| Crystal | Symmetry | System | Functional | Remark | Result |
|---|---|---|---|---|---|
| SrPtIn$_{4}$ | Cmcm | r2SCAN-relaxed structure, a < c < b | LAK | - | Sharvin conductance per unit area through the (001) plane 0.396 ×10¹⁵ S/m²; Sharvin conductance per unit area through the (100) plane 0.492 ×10¹⁵ S/m²; Sharvin conductance per unit area through the (010) plane 0.311 ×10¹⁵ S/m²; Sharvin conductance per unit area through the (110) plane 0.481 ×10¹⁵ S/m²; Sharvin conductance per unit area through the (101) plane 0.470 ×10¹⁵ S/m²; Sharvin conductance per unit area through the (011) plane 0.397 ×10¹⁵ S/m² |
| CsCl-type IrGa | Pm-3m | r2SCAN structure | r²SCAN + spin-orbit coupling | - | Sharvin conductance per unit area through the (001) plane 0.423 ×10¹⁵ S/m²; Sharvin conductance per unit area through the (110) plane 0.396 ×10¹⁵ S/m²; Sharvin conductance per unit area through the (111) plane 0.401 ×10¹⁵ S/m² |
| SrRu2Ge2 | I4/mmm | r2SCAN structure | DFT-PBEsol | - | Sharvin conductance per unit area through the (001) plane 0.233 ×10¹⁵ S/m²; Sharvin conductance per unit area through the (100) plane 0.274 ×10¹⁵ S/m²; Sharvin conductance per unit area through the (110) plane 0.280 ×10¹⁵ S/m²; Sharvin conductance per unit area through the (101) plane 0.284 ×10¹⁵ S/m²; Sharvin conductance per unit area through the (111) plane 0.284 ×10¹⁵ S/m² |
| ZrNi$_{4}$Zn | F$\bar{4}$3m | structure optimized with r2SCAN | DFT-r2SCAN | - | Sharvin conductance per unit area through the (001) plane 0.444 ×10¹⁵ S/m²; Sharvin conductance per unit area through the (110) plane 0.458 ×10¹⁵ S/m²; Sharvin conductance per unit area through the (111) plane 0.463 ×10¹⁵ S/m² |
| Ba2N | R-3m | r2SCAN structure | r²SCAN + spin-orbit coupling | without dispersion, so weakly bound layers or chains may lie too far apart | Sharvin conductance per unit area through the (0001) plane 0.0591 ×10¹⁵ S/m²; Sharvin conductance per unit area through the (10$\bar{1}$0) plane 0.229 ×10¹⁵ S/m²; Sharvin conductance per unit area through the (11$\bar{2}$0) plane 0.241 ×10¹⁵ S/m²; Sharvin conductance per unit area through the (10$\bar{1}$1) plane 0.228 ×10¹⁵ S/m² |
| full-Heusler LuPd$_{2}$Sn | - | structure optimized with r2SCAN | DFT-r2SCAN | - | Sharvin conductance per unit area through the (001) plane 0.518 ×10¹⁵ S/m²; Sharvin conductance per unit area through the (110) plane 0.548 ×10¹⁵ S/m²; Sharvin conductance per unit area through the (111) plane 0.560 ×10¹⁵ S/m² |
| V$_{3}$B$_{4}$ | Immm | - | DFT-r2SCAN | not checked against measurements | Sharvin conductance per unit area through the (111) plane 0.804 ×10¹⁵ S/m²; ballistic conductance per area, mean over all planes 0.801 ×10¹⁵ S/m² |
| LuCuSn | P6$_{3}$mc | structure optimized with r2SCAN | DFT-HSE06 | - | Sharvin conductance per unit area through the (0001) plane 0.0844 ×10¹⁵ S/m²; Sharvin conductance per unit area through the (10$\bar{1}$0) plane 0.144 ×10¹⁵ S/m²; Sharvin conductance per unit area through the (11$\bar{2}$0) plane 0.147 ×10¹⁵ S/m²; Sharvin conductance per unit area through the (10$\bar{1}$1) plane 0.134 ×10¹⁵ S/m² |
| Y3AlC3 | Pmma | r2SCAN structure, axes b < a < c | DFT-PBEsol | without dispersion, so weakly bound layers or chains may lie too far apart | Sharvin conductance per unit area through the (001) plane 0.180 ×10¹⁵ S/m²; Sharvin conductance per unit area through the (100) plane 0.298 ×10¹⁵ S/m²; Sharvin conductance per unit area through the (010) plane 0.336 ×10¹⁵ S/m²; Sharvin conductance per unit area through the (110) plane 0.365 ×10¹⁵ S/m²; Sharvin conductance per unit area through the (101) plane 0.279 ×10¹⁵ S/m²; Sharvin conductance per unit area through the (011) plane 0.325 ×10¹⁵ S/m² |
| ZrGa | I4$_{1}$/amd | structure optimized with r2SCAN | LAK | - | Sharvin conductance per unit area through the (001) plane 0.216 ×10¹⁵ S/m²; Sharvin conductance per unit area through the (100) plane 0.450 ×10¹⁵ S/m²; Sharvin conductance per unit area through the (110) plane 0.426 ×10¹⁵ S/m²; Sharvin conductance per unit area through the (101) plane 0.444 ×10¹⁵ S/m²; Sharvin conductance per unit area through the (111) plane 0.423 ×10¹⁵ S/m² |
| SrPd$_{2}$Ge$_{2}$ | I4/mmm | structure optimized with r2SCAN | DFT-PBEsol | - | Sharvin conductance per unit area through the (001) plane 0.623 ×10¹⁵ S/m²; Sharvin conductance per unit area through the (100) plane 0.688 ×10¹⁵ S/m²; Sharvin conductance per unit area through the (110) plane 0.661 ×10¹⁵ S/m²; Sharvin conductance per unit area through the (101) plane 0.693 ×10¹⁵ S/m²; Sharvin conductance per unit area through the (111) plane 0.677 ×10¹⁵ S/m² |
| hexagonal Nb$_{5}$Ge$_{3}$ | - | structure optimized with r2SCAN | DFT-HSE06 | - | Sharvin conductance per unit area through the (0001) plane 0.316 ×10¹⁵ S/m²; Sharvin conductance per unit area through the (10$\bar{1}$0) plane 0.220 ×10¹⁵ S/m²; Sharvin conductance per unit area through the (11$\bar{2}$0) plane 0.220 ×10¹⁵ S/m²; Sharvin conductance per unit area through the (10$\bar{1}$1) plane 0.286 ×10¹⁵ S/m² |